Simulation summary

[PBEsol ΔSCF on r2SCAN+rVV10 geometries] dehydrated a-SiO2 (strained, exposed Si sites, 1.4 free OH nm⁻²), C atom (bonded to 3 H and O; one of 3 alike) of intact adsorbed Si(nPr)(OMe)3, θ = 0.69 nm⁻² (remark: its lab check passed, but had no case like this; one small patch, and a learned potential made the glass; the surface is metastable, as it has a lower form): EB(C 1s) (adsorbate-free surface E_vac = 0, calibrated to one experimental line) = 292.74 eV